First-principles data

Compound	Case	Functional	Remark	Result
oxidative addition reaction W(CO)<sub>5</sub> + SiH<sub>2</sub>Cl<sub>2</sub> → W(SiH<sub>2</sub>Cl)Cl(CO)<sub>5</sub> in the gas phase	-	ωB97M-V//ωB97X-D3(BJ) (ωB97X-V for some structures)	this method missed its lab check on activation energies	298 K activation enthalpy for the singlet channel measured from the separated-reactant asymptote -7.9 kJ/mol
organosilicate glass (SiCOH) with CH2 as a quarter of its bridges (modelled as Si32C16O48H32)	reaction Si-O + H2 → Si-H + H-O of one molecule with one Si-O bond, at one 1.63 Å bond picked for a low transition state, with the attacked Si bonded to 3 O and 1 C, and the leaving O to 2 Si at an angle of 138° to the bond	transition-state theory on r2SCAN+rVV10	not checked against measurements; the glass is a bond-switching model; may be several orders of magnitude too high; no tunnelling or back reaction	log₁₀ k (k in s⁻¹, from the reactant complex, 25 °C) -29.2; log10 per-bond rate (s⁻¹, equilibrated with 1 bar of gas, 25 °C) -31.0
reaction Ru(chd)(CO)2* → Ru(chd)(CO)* + CO* on Ru(10-15)	chd: 1,3-cyclohexadiene	rev-vdW-DF2	this method puts whole depositions too far uphill	reaction energy at infinite separation of the adsorbed species -0.20 eV
amorphous InGaZnO<sub>4</sub> (a-InGaZnO<sub>4</sub>)	Zn atom (bonded to 4 O; 3.31 Å from the defect) at an O vacancy (charge +2; the missing O was bonded to 2 In and 2 Ga; nearest metals Ga at 2.2 Å, In at 2.3 Å, Ga at 2.3 Å, In at 2.7 Å and Zn at 3.0 Å)	r2SCAN	not checked against measurements; a learned potential made the glass; includes a lasting rearrangement of the glass; without the cell's charged background, about 0.2 eV higher per unit of positive charge; with the core hole its sign may differ	initial-state Zn 1s core-level binding energy shift relative to the Zn average in the defect-free film 0.56 eV; ΔE<sub>B</sub>(Zn 1s, initial state) with respect to the same site in the defect-free cell 0.12 eV